DFT results

With DFT-PBEsol, we obtain for a neutral Ca vacancy in CaSrF4 (R-3m) (24-atom cell) a net μ_spin per cell of 2 μB and a max. atomic spin moment ms of 0.188 μB. With DFT-PBE, we obtain for CsRb4Ca2As3 (I4/mmm) a highest Γ-point phonon frequency of the simulation cell of 180.5 cm⁻¹ and an excess enthalpy over a mechanical mixture of I4/mmm Rb5Ca2As3 and I4/mmm Cs5Ca2As3 of 2.337 meV atom⁻¹. Calculations on monoclinic ordered Al0.25Ga0.75As (#8) with HSE06@PBE yield a calculated band gap Eg of 1.5 eV. As measured, Al0.25Ga0.75As (alloy, F-43m) has a band gap of 1.81 eV (film, 300 K, direct, reflectivity). With HSE06@PBE, we obtain for a sheet of ordered MgBr0.5Cl1.5 (remark: doubtful) an ionization energy of 7.5 eV.